Calculated properties

Formula, Symmetry, System, Functional, Remark, Magnetic moment [Bohr magnetons per atom]
(11-20) La2CoNiO6 surface, R-3, 8.1 Å thick layer, HSE06, -, 0.43
Co3NiCu6, C2, -, GGA-PBEsol, -, 0.49
(100) Ti2VO4 surface, Fdd2, 4.7 Å thick layer, HSEsol, -, 0.14
MnPt4Zn3, Pmmm, -, LDA, -, 0.55
Nb2Co3Cu, Ama2, "(110) surface, 8.5 Å film", HSE12s, -, 0.99
Na3HoCl6, P21/c, -, r²SCAN, -, 0.40
V2MnBr6, C2/m, -, HSE12, not the ground state, 1.22
Ir4Co5, -, "thin film exposing the (110) face, around 11 Å thick, {100} surface in the parent cubic setting", HSE06, -, 1.29